Simulation summary

CaAuGa5 in P4/mmm by r2SCAN meta-GGA → mean Bader basin volume (Ca) 12.8 Å³, mean Bader basin volume (Au) 24.1 Å³, mean Bader basin volume (Ga) 19.8 Å³
HfTiRh in I4mm by r2SCAN meta-GGA → mean Bader basin volume (Hf) 17.4 Å³, mean Bader basin volume (Ti) 11.8 Å³, mean Bader basin volume (Rh) 21.5 Å³
CaNi5Zn7 in Imm2 by r2SCAN meta-GGA → mean Bader basin volume (Ca) 12.4 Å³, mean Bader basin volume (Ni) 13.4 Å³, mean Bader basin volume (Zn) 13.7 Å³
C16H18NPS2 in P-1 by r2SCAN+rVV10 → mean Bader basin volume (C) 11.1 Å³, mean Bader basin volume (H) 6.5 Å³, mean Bader basin volume (P) 7.3 Å³, mean Bader basin volume (N) 13.2 Å³, mean Bader basin volume (S) 33.5 Å³
RbNa2LiH4 in Cmcm by r2SCAN meta-GGA → mean Bader basin volume (Rb) 27.6 Å³, mean Bader basin volume (Na) 10.2 Å³, mean Bader basin volume (Li) 3.8 Å³, mean Bader basin volume (H) 18.2 Å³
Cu2NiO4 in I41/a by r2SCAN+U → mean Bader basin volume (Cu) 8.5 Å³, mean Bader basin volume (Ni) 8.9 Å³, mean Bader basin volume (O) 10.3 Å³
Au2RhIn in P4/mmm by r2SCAN meta-GGA → mean Bader basin volume (Au) 18.4 Å³, mean Bader basin volume (Rh) 16.8 Å³, mean Bader basin volume (In) 14.5 Å³
As4Te3 in R-3m by r2SCAN+rVV10 → mean Bader basin volume (As) 21.8 Å³, mean Bader basin volume (Te) 31.7 Å³
SrMnGe2O6 in C2/c by r2SCAN+U → mean Bader basin volume (Sr) 16.4 Å³, mean Bader basin volume (Mn) 9.8 Å³, mean Bader basin volume (Ge) 8.0 Å³, mean Bader basin volume (O) 14.8 Å³
SrIrO4 in Pbcm by r2SCAN meta-GGA → mean Bader basin volume (Sr) 15.6 Å³, mean Bader basin volume (Ir) 10.9 Å³, mean Bader basin volume (O) 12.2 Å³
C13H14MnNO3 in C2 by r2SCAN+rVV10 → mean Bader basin volume (N) 10.7 Å³, mean Bader basin volume (H) 6.1 Å³, mean Bader basin volume (Mn) 8.8 Å³, mean Bader basin volume (C) 9.4 Å³, mean Bader basin volume (O) 18.9 Å³
CaSn4 in Imma by r2SCAN meta-GGA → mean Bader basin volume (Ca) 15.2 Å³, mean Bader basin volume (Sn) 30.5 Å³
ZrTiCu in I4mm by r2SCAN meta-GGA → mean Bader basin volume (Zr) 19.2 Å³, mean Bader basin volume (Ti) 13.3 Å³, mean Bader basin volume (Cu) 19.1 Å³
Ti2Mn4Al3C3 in C2/c by r2SCAN meta-GGA → mean Bader basin volume (Ti) 9.9 Å³, mean Bader basin volume (Mn) 11.8 Å³, mean Bader basin volume (Al) 15.1 Å³, mean Bader basin volume (C) 10.3 Å³
Ba5Cr5O14 in C2/m by r2SCAN+U → mean Bader basin volume (Ba) 22.4 Å³, mean Bader basin volume (Cr) 7.7 Å³, mean Bader basin volume (O) 13.6 Å³
Cs2NiBrCl6 in I4/mmm by r2SCAN+U+rVV10 → mean Bader basin volume (Cs) 38.8 Å³, mean Bader basin volume (Ni) 9.8 Å³, mean Bader basin volume (Br) 25.9 Å³, mean Bader basin volume (Cl) 29.8 Å³